Simulation summary

RPBE predicts that RuSi [Pm-3m] (in shear on (123) along [11-1], other stresses relaxed) (remark: past the first instability in r2SCAN) has a true shear stress (at 14% shear strain) of 14.0 GPa, a true shear stress (at 17.5% shear strain) of 15.5 GPa, a true shear stress (at 21% shear strain) of 16.3 GPa, a true shear stress (at 24.5% shear strain) of 16.4 GPa and a true shear stress (at 28% shear strain) of 16.0 GPa.
HSE06 on r²SCAN geometries gives an In atom (neighbours O at 2.09, 2.11, 2.16, 2.20 and 2.21 Å; nearest metal In at 3.03 Å; 6.34 Å from the defect) at an O vacancy with one H 3.1 Å away (charge 0; as H on metal; the missing O was bonded to 2 Ga and 1 Zn; the metals nearest to the vacant site are In at 1.9 Å, Zn at 2.2 Å, Ga at 2.7 Å, In at 3.0 Å and Ga at 3.1 Å) in amorphous InGaZnO_x (In/Ga/Zn molar ratio 1/1/2) (remark: not checked against measurements; a learned potential made the glass; it may ionize in a larger cell; this method's Ga and In couplings were 30 to 70% too small in two measured radicals; the isotropic part lacks core polarization; this form is never the stable one in HSE06) an isotropic ¹¹⁵In hyperfine coupling of 36.7 MHz, a principal ¹¹⁵In hyperfine value (smallest in size) of 36.3 MHz, a principal ¹¹⁵In hyperfine value (middle in size) of 36.3 MHz and a principal ¹¹⁵In hyperfine value (largest in size) of 37.5 MHz.
DFT-r2SCAN predicts that La on Zr's site next to interstitial H in HfZrO4 [Pc] (polar orthorhombic phase, Hf and Zr in alternate (001) planes, charge -2, C1 symmetry) has a bond length H-Hf (at the defect, 96-site cell, one k-point) of 2.043 Å and a net spin moment of 0 μB.
r²SCAN+rVV10//rev-vdW-DF2 predicts that the reaction H2O* → OH* + H* on Ru(10-15) precovered with 1.2 dmpd per nm² (1.69 nm² cell, dmpd: 2,4-dimethylpentadienyl) (remark: the same calculation in rev-vdW-DF2 missed its lab check on clean surfaces' barriers; any barrier to entering the layer is left out) has an energy of the transition state relative to the gas-phase reactant of -0.35 eV.
DD-PBE0 on HSE06 geometries predicts that a complex of magnesium at the hafnium position and a copper interstitial in monoclinic HfO<sub>2</sub> (charge 0, spin 1/2, about C1 symmetry, nucleus: O with 1 Cu at 1.93 Å and 3 Hf at 2.12 to 2.19 Å, 1.93 Å from the atom with the most spin) has an isotropic ¹⁷O hyperfine coupling a of -29.8 MHz, an axial ¹⁷O hyperfine coupling b (A∥ = a + 2b) of -14.9 MHz, a quadrupole coupling eQVzz/h of ¹⁷O of -2.71 MHz and a net spin on the atom (in its Voronoi cell) of 0.080 electrons.
DFT-HSE06 gives substitutional iron in Ge (at the measured lattice, charge -2, spin 2, about D2d symmetry, nucleus: Ge with 4 Ge at 2.44 to 2.45 Å, 6.18 Å from the atom with the most spin, mean of 8 alike) a net spin on the atom (in its Voronoi cell) of 0.011 electrons, a net s spin on the atom (in its PAW sphere) of 0.003 electrons and a net p spin on the atom (in its PAW sphere) of 0.004 electrons.
HSE06 on r²SCAN+rVV10 geometries gives Si,C-codoped wurtzite AlN with 8.33% of the cation sites occupied by Si and 8.33% of the anion sites by C (stress-free, one quasi-random Al44Si4C4N44 cell, lowest unconstrained path found for polarization reversal in 48 formula units) a theoretical band gap (at the transition state) of 4.56 eV.
PBEsol ΔSCF on r²SCAN+rVV10 geometries gives a surface Ga atom (bonded to 4 O; 0.1 Å below the adsorbate-free surface's top heavy atom; one of 2 alike) beside reacted SiHMe3 (split into C3H9Si (on O) and H (on Ga)) on bare β-Ga2O3(010) (coverage 0.73 per nm²) (remark: its lab check passed, but had no case like this; the surface is metastable, as it has a lower form; other products may be lower) a core-level Ga 2p3/2 binding-energy shift (relative to the substrate's own line) of 0.10 eV.
LAK on r²SCAN geometries predicts that an O atom (bonded to 1 In and 2 Ga; 2.33 Å from the defect) at interstitial H (charge -1; as H on metal; nearest metals Ga at 1.7 Å, In at 1.9 Å, In at 2.4 Å, Ga at 2.9 Å and Ga at 3.4 Å) in amorphous InGaO_x (In/Ga = 1/2) (remark: such values missed their lab check; a learned potential made the glass; usually not the lowest form at this charge) has a quadrupole coupling C_Q of ¹⁷O of 4.98 MHz.
TASK predicts that near-interfacial V_O (H added) in Si<sub>4</sub>O<sub>5</sub>N<sub>2</sub>/Si(001) (1.5 Å into the amorphous Si4O5N2 from interface 1) (remark: one site in one model; shallow levels aren't counted; the passivant doesn't stay bonded at the defect) has a stable charge with the Fermi level at the VBM of Si of 1 e and a stable charge with the Fermi level at the CBM of Si of -1 e.
HSE06 on r²SCAN geometries gives an O atom (bonded to 3 Ga; 3.77 Å from the defect) at interstitial H (charge +1; as a hydroxyl; nearest metals Ga at 2.3 Å, Zn at 2.3 Å, Ga at 2.6 Å, Ga at 2.7 Å and Ga at 2.8 Å) in amorphous GaZnO_x (Ga/Zn = 5/1) (remark: such values missed their lab check; a learned potential made the glass; includes a lasting rearrangement of the glass) a quadrupole coupling C_Q of ¹⁷O of 5.94 MHz.
ωB97M-V//ωB97X-D3(BJ) gives the reactant complex of the gas-phase protolysis RuF5 + HBr → RuBrF4 + HF (quartet) (remark: not checked against measurements) an enthalpy at 298 K relative to the separated reactants of -75.4 kJ/mol.